DFT results

B2GP-PLYP-D3(BJ)//ωB97X-D3(BJ) gives the gas-phase dissociative electron attachment e⁻ + YCl3(NHMe2) → YCl2(NHMe2)⁻ + Cl (remark: not checked against measurements) a thermodynamic energy threshold E_thr at 0 K of 5.07 eV.
r²SCAN-D4//ωB97X-D3(BJ) predicts that electron ionization of gaseous TaF2(NH2) with neutral loss of TaF2 to leave NH2⁺ and 2 free electrons (remark: not checked against measurements; a ground state's spin is unsure) has a thermodynamic energy threshold E_thr at 0 K of 15.37 eV.
PBE0-D3(BJ)//ωB97X-D3(BJ) gives the gas-phase dissociative electron attachment e⁻ + HfCp(OH)2 → HfCp(OH)⁻ + OH (remark: not checked against measurements) a thermodynamic energy threshold E_thr at 0 K of 5.18 eV.
r²SCAN-D4//ωB97X-D3(BJ) gives the gas-phase ion-pair formation e⁻ + Hf(NMe2)3(OEt) → Hf(NMe2)2(OEt)⁺ + NMe2⁻ + e⁻ (remark: not checked against measurements) a thermodynamic energy threshold E_thr at 0 K of 8.85 eV.
r²SCAN-D4//ωB97X-D3(BJ) gives the appearance of Cl⁺ from gaseous SnHCl3 under electron impact (co-products: SnHCl2 + 2 e⁻) (remark: not checked against measurements) a thermodynamic energy threshold E_thr at 0 K of 16.69 eV.
ωB97M-V//ωB97X-D3(BJ) predicts that the gas-phase dissociative electron attachment e⁻ + LaCl2(SMe) → LaCl(SMe) + Cl⁻ (remark: not checked against measurements) has a thermodynamic energy threshold E_thr at 0 K of 1.88 eV.
B2GP-PLYP-D3(BJ)//ωB97X-D3(BJ) gives the gas-phase dissociative electron attachment e⁻ + InCl(OtBu) → In(OtBu) + Cl⁻ (remark: not checked against measurements) a thermodynamic energy threshold E_thr at 0 K of -1.55 eV.
B2GP-PLYP-D3(BJ)//ωB97X-D3(BJ) gives the reaction ZrHF(g) + e⁻ → ZrF(g) + H⁻(g) (remark: not checked against measurements; a ground state's spin is unsure; spin-contaminated) a thermodynamic energy threshold E_thr at 0 K of 2.39 eV.
B2GP-PLYP-D3(BJ)//ωB97X-D3(BJ) gives the gas-phase dissociative electron attachment e⁻ + ZnMe2(thf) → ZnMe(thf)⁻ (as loosely held pieces) + CH3 (thf: tetrahydrofuran) (remark: not checked against measurements) a thermodynamic energy threshold E_thr at 0 K of 2.36 eV.
r²SCAN-D4//ωB97X-D3(BJ) gives the reaction IrBr(CO)(g) + e⁻ → IrBr⁻(g) + CO⁺(g) + e⁻ (remark: not checked against measurements; a ground state's spin is unsure) a thermodynamic energy threshold E_thr at 0 K of 14.71 eV.
PBE0-D3(BJ)//ωB97X-D3(BJ) gives electron ionization of gaseous Al(NCO)2 with neutral loss of Al(NCO) to leave NCO⁺ and 2 free electrons (remark: not checked against measurements) a thermodynamic energy threshold E_thr at 0 K of 15.04 eV.
B2GP-PLYP-D3(BJ)//ωB97X-D3(BJ) predicts that the GeF2Cl⁺ + F + 2e⁻ channel in electron ionization of gaseous GeF3Cl (remark: not checked against measurements) has a thermodynamic energy threshold E_thr at 0 K of 14.61 eV.
ωB97M-V//ωB97X-D3(BJ) predicts that the gas-phase dissociative ionization e⁻ + TiF4(CO) → TiF4 + CO⁺ + 2 e⁻ (remark: not checked against measurements) has a thermodynamic energy threshold E_thr at 0 K of 14.34 eV.
r²SCAN-D4//ωB97X-D3(BJ) predicts that the gas-phase dissociative ionization e⁻ + WMe → W + CH3⁺ + 2 e⁻ (remark: not checked against measurements; a ground state's spin is unsure) has a thermodynamic energy threshold E_thr at 0 K of 12.70 eV.
r²SCAN-D4//ωB97X-D3(BJ) predicts that the SOF2⁺ + F + 2e⁻ channel in electron ionization of gaseous SOF3 (remark: not checked against measurements) has a thermodynamic energy threshold E_thr at 0 K of 13.21 eV.
B2GP-PLYP-D3(BJ)//ωB97X-D3(BJ) gives the gas-phase dissociative electron attachment e⁻ + InMe3(NH3) → InMe3⁻ + NH3 (remark: not checked against measurements) a thermodynamic energy threshold E_thr at 0 K of 0.43 eV.
PBE0-D3(BJ)//ωB97X-D3(BJ) predicts that the gas-phase dissociative ionization e⁻ + GaF3(thf) → GaF3 + THF⁺ + 2 e⁻ (thf: tetrahydrofuran) (remark: not checked against measurements) has a thermodynamic energy threshold E_thr at 0 K of 10.42 eV.
B2GP-PLYP-D3(BJ)//ωB97X-D3(BJ) predicts that the TeBr⁺ + Br + 2e⁻ channel in electron ionization of gaseous TeBr2 (remark: not checked against measurements) has a thermodynamic energy threshold E_thr at 0 K of 10.64 eV.
ωB97M-V//ωB97X-D3(BJ) predicts that the gas-phase dissociative electron attachment e⁻ + NiF(dmap) → Ni(dmap) + F⁻ (dmap: 1-dimethylamino-2-propoxo) (remark: not checked against measurements) has a thermodynamic energy threshold E_thr at 0 K of 1.95 eV.
ωB97M-V//ωB97X-D3(BJ) predicts that the gas-phase dissociative electron attachment e⁻ + nHexNH2 → CH3CH2CH2CH2CH2CH2⁻ + NH2 (parent molecule: hexylamine) (remark: not checked against measurements) has a thermodynamic energy threshold E_thr at 0 K of 3.60 eV.
ωB97M-V//ωB97X-D3(BJ) gives the gas-phase dissociative electron attachment e⁻ + InH2(NH2) → InH(NH2)⁻ + H (remark: not checked against measurements; a structure keeps a stray imaginary mode) a thermodynamic energy threshold E_thr at 0 K of 1.57 eV.
B2GP-PLYP-D3(BJ)//ωB97X-D3(BJ) predicts that the gas-phase ion-pair formation e⁻ + MnCp2 → MnCp⁺ + Cp⁻ + e⁻ (remark: not checked against measurements; a ground state's spin is unsure) has a thermodynamic energy threshold E_thr at 0 K of 7.69 eV.
ωB97M-V//ωB97X-D3(BJ) predicts that the gas-phase dissociative electron attachment e⁻ + MoPhF5 → MoF5⁻ + Ph (remark: not checked against measurements) has a thermodynamic energy threshold E_thr at 0 K of -2.02 eV.
PBE0-D3(BJ)//ωB97X-D3(BJ) gives the gas-phase dissociative ionization e⁻ + SiCl2(NEt2) → SiCl(NEt2) + Cl⁺ + 2 e⁻ (remark: not checked against measurements) a thermodynamic energy threshold E_thr at 0 K of 15.82 eV.